Calculated properties

We ran hybrid DFT (HSE06) on the zinc interstitial (Zn_{i}) in corundum (aluminum(III) oxide) (remark: a lower state may be missing; this method missed its lab check) and found that its highest stable charge state is 2 e and its lowest stable charge state q is -2 e.
When the sodium interstitial (Na_{i}) in triclinic hafnium zirconate (HfZrO4) (space group P-1) (an ordered alloy) is calculated with DD-RSH-CAM (remark: a lower state may be missing; the carriers may be the host's own; a further charge may be stable; this method missed its lab check), the highest stable charge state is 1 e and the lowest stable charge state q is 0.00 e.
We ran hybrid DFT (HSE06) on the copper interstitial (Cu_{i}) in rutile (titanium(IV) oxide) (remark: a further charge may be stable; a lower state may be missing; this method missed its lab check) and found that its highest stable charge state is 3 e and its lowest stable charge state q is 0.00 e.
When a fluorine substitutional on selenium (F_{Se}) in cristobalite-like germanium(IV) selenide (space group I-42d) is calculated with r2SCAN+rVV10 with HSE06 band edges (remark: this method missed its lab check), the highest stable charge state is 1 e and the lowest stable charge state q is -1 e.
We ran hybrid DFT (HSE06) on Ga on Ge's site in free-standing monolayer GeSe (puckered) and found that its most positive stable charge state is 1 e and its minimum stable defect charge q_min is -1 e.
When the magnesium interstitial (Mg_{i}) in alpha-tin(II) oxide is calculated with r2SCAN+rVV10 with HSE06 band edges (remark: a lower state may be missing; a charge may not be stable; a further charge may be stable; this method missed its lab check), the highest stable charge state is 2 e.
We ran r2SCAN with HSE06 band edges on Mg on Sr's site in cubic SrTiO3 (space group Pm-3m) (remark: the carriers may be the host's own; a charge may not be stable) and found that its highest stable charge state is 2 e.
When the sodium interstitial (Na_{i}) in c-diindium trioxide is calculated with DD-RSH-CAM (remark: a lower state may be missing; this method missed its lab check), the highest stable charge state is 1 e and the lowest stable charge state q is 0.00 e.
When the cobalt interstitial (Co_{i}) in c-elemental silicon is calculated with r2SCAN with HSE06 band edges (remark: a lower state may be missing), the highest stable charge state is 1 e.
We ran hybrid DFT (HSE06) on the palladium interstitial (Pd_{i}) in wurtzite zinc monoxide (remark: a lower state may be missing; a further charge may be stable; this method missed its lab check) and found that its highest stable charge state is 2 e and its lowest stable charge state q is 0.00 e.
We ran r2SCAN with HSE06 band edges on an indium substitutional on yttrium (In_{Y}) in rhombohedral yttrium oxide fluoride (space group R-3m) (remark: a further charge may be stable) and found that its highest stable charge state is 0.00 e and its lowest stable charge state q is -2 e.
We ran DD-RSH-CAM on the tantalum interstitial (Ta_{i}) in beta-carborundum (remark: a lower state may be missing; this method missed its lab check) and found that its highest stable charge state is 5 e and its lowest stable charge state q is 0.00 e.
When an aluminum substitutional on tungsten (Al_{W}) in 2H-tungsten(IV) selenide is calculated with DD-RSH-CAM (remark: this method missed its lab check), the highest stable charge state is 0.00 e and the lowest stable charge state q is -2 e.
When B on Si's site in Si2ON2 (space group Cmc21) is calculated with DD-RSH-CAM (remark: a lower state may be missing; a further charge may be stable; this method missed its lab check), the highest stable charge state is 1 e and the lowest stable charge state q is -1 e.
We ran DD-RSH-CAM on interstitial P in alpha-Si3N4 (space group P31c) (remark: a lower state may be missing; a further charge may be stable; this method missed its lab check) and found that its highest stable charge state is 3 e.
When a bismuth substitutional on zirconium (Bi_{Zr}) in m-zirconium(IV) oxide is calculated with DD-RSH-CAM (remark: this method missed its lab check), the highest stable charge state is 1 e and the lowest stable charge state q is -1 e.